PBEsol predicts that Ta2Se (space group P4/nmm) has a density of states within about 0.2 eV of the Fermi energy of 0.654 states/eV per atom, a Drude ħω_p (rms average over x, y and z) of 2.897 eV, an in-plane Drude plasma frequency of 3.121 eV, an unscreened plasma frequency along c of 2.387 eV, an orientation-averaged ρλ product of 18.30 10⁻¹⁶ Ω m² and a ρλ figure of merit for basal-plane transport of 16.09 10⁻¹⁶ Ω m².

r2SCAN+SOC gives Nb$_2$Pt (space group I4/mcm, tetragonal) (12 GPa) a density of states within about 0.2 eV of the Fermi energy of 0.835 states/eV per atom.

TM predicts that YGe3 (space group Pm-3m) has a density of states within about 0.2 eV of the Fermi energy of 0.503 states/eV per atom.

r2SCAN gives WRu2Zn (space group P4/mmm) a density of states within about 0.2 eV of the Fermi energy of 0.483 states/eV per atom, a mean Fermi speed of 3.987 10⁵ m/s, a Drude ħω_p (rms average over x, y and z) of 4.417 eV, an in-plane Drude plasma frequency of 5.248 eV, an unscreened plasma frequency along c of 1.856 eV and an orientation-averaged ρλ product of 13.13 10⁻¹⁶ Ω m².

r2SCAN+SOC gives CaPt3P (space group I4mm) a density of states within about 0.2 eV of the Fermi energy of 0.559 states/eV per atom.

HSE06 predicts that PtTe$_5$ (space group P2/m, monoclinic) has a density of states within about 0.2 eV of the Fermi energy of 0.112 states/eV per atom, a Hill-averaged shear modulus G$_H$ of 25.63 GPa, a polycrystalline Young's modulus (Hill) of 62.83 GPa, a Poisson's ratio from the Hill-averaged bulk and shear moduli of 0.225, a longitudinal sound velocity v$_l$ (polycrystalline) of 3.049 km/s and a polycrystalline shear wave velocity of 1.815 km/s.

PBEsol predicts that SrLa$_2$Hg$_3$ (space group P4/mmm, tetragonal) has a density of states within about 0.2 eV of the Fermi energy of 0.999 states/eV per atom.

SCAN predicts that AgAl$_7$ (space group P2/m, monoclinic) has a density of states within about 0.2 eV of the Fermi energy of 0.362 states/eV per atom.

r2SCAN predicts that MgCrCl$_6$ (space group R$\bar{3}$, rhombohedral) has a density of states within about 0.2 eV of the Fermi energy of 0.515 states/eV per atom, a spin polarization near E$_F$ of 98.83 % and a maximum local spin moment of 2.470 μ_B.

HSE06 gives NiCu$_2$Al (space group F$\bar{4}$3m, cubic) a density of states within about 0.2 eV of the Fermi energy of 0.299 states/eV per atom, a mean Fermi speed of 10.98 10⁵ m/s, a Hill-averaged shear modulus G$_H$ of 41.21 GPa, a polycrystalline Young's modulus (Hill) of 113.2 GPa, an elastic stiffness constant C$_{11}$ of 158.2 GPa and an elastic stiffness constant C$_{12}$ of 145.7 GPa.

LDA predicts that Ta$_2$CuAs$_4$ (space group P$\bar{4}$m2, tetragonal) (using the Zr$_2$CuAs$_4$ cell parameters) has a density of states within about 0.2 eV of the Fermi energy of 0.440 states/eV per atom.

HSE06 gives Ba$_2$Pt$_3$Ga (space group Pmm2, orthorhombic) a density of states within about 0.2 eV of the Fermi energy of 0.371 states/eV per atom, a Hill-averaged shear modulus G$_H$ of 23.88 GPa, a polycrystalline Young's modulus (Hill) of 64.00 GPa, a Poisson's ratio from the Hill-averaged bulk and shear moduli of 0.340, a longitudinal sound velocity v$_l$ (polycrystalline) of 3.168 km/s and a polycrystalline shear wave velocity of 1.560 km/s.

LAK gives RuCo2Ag (space group P3m1) (at 9 GPa) (remark: doubtful: the run may have ended in a false, metastable or unconverged electronic or spin state) a density of states within about 0.2 eV of the Fermi energy of 0.837 states/eV per atom, a mean Fermi speed of 3.187 10⁵ m/s, a spin polarization near E$_F$ of -30.43 % and a maximum local spin moment of 1.995 μ_B.

HSE06 predicts that TaPt2 (space group Immm) has a density of states within about 0.2 eV of the Fermi energy of 0.420 states/eV per atom and a mean Fermi speed of 7.435 10⁵ m/s.

LDA (VWN) predicts that Hf$_2$TaN (space group Cmmm, orthorhombic) (using the Hf$_2$ZrN cell parameters) has a density of states within about 0.2 eV of the Fermi energy of 0.510 states/eV per atom.

r2SCAN+SOC predicts that HfInSe$_2$ (space group R$\bar{3}$m, rhombohedral) has a density of states within about 0.2 eV of the Fermi energy of 0.421 states/eV per atom and a mean Fermi speed of 5.752 10⁵ m/s.

WC gives Hf$_2$NiAu (space group P4mm, tetragonal) a density of states within about 0.2 eV of the Fermi energy of 0.610 states/eV per atom and a mean Fermi speed of 3.908 10⁵ m/s.

r2SCAN gives AlO3Ti (space group R-3) (+0.5% biaxial strain in the (0001) plane) a density of states within about 0.2 eV of the Fermi energy of 0.395 states/eV per atom, a spin polarization near E$_F$ of 100 %, a maximum local spin moment of 0.733 μ_B, a strain energy of 0.693 meV/atom and a ⟨σ$_∥$⟩ (tension positive) of 2.248 GPa.

mBEEF predicts that Ba$_3$Si$_5$ (space group P$\bar{6}$2m, hexagonal) has a density of states within about 0.2 eV of the Fermi energy of 0.289 states/eV per atom.

PBEsol gives CuIn$_2$ (space group I4/mcm, tetragonal) (using the AuIn$_2$ cell parameters) a density of states within about 0.2 eV of the Fermi energy of 0.399 states/eV per atom.

HSE12s gives Ga3Al2N2As3 (space group R3m) (on the lattice of Ga3Al2N2P3) a density of states within about 0.2 eV of the Fermi energy of 0.053 states/eV per atom.

optB86b-vdW predicts that MnCo (space group Pmma, orthorhombic) (8 GPa) has a density of states within about 0.2 eV of the Fermi energy of 0.970 states/eV per atom and a mean Fermi speed of 2.844 10⁵ m/s.

HSE12s gives Pt2Mo-type VNi2 (space group Immm) a density of states within about 0.2 eV of the Fermi energy of 0.614 states/eV per atom and a mean Fermi speed of 5.007 10⁵ m/s.

r2SCAN predicts that AlZn$_3$ (space group R$\bar{3}$m, rhombohedral) ((0001) in-plane biaxial strain of +1.5%) has a density of states within about 0.2 eV of the Fermi energy of 0.273 states/eV per atom and a mean Fermi speed of 14.35 10⁵ m/s.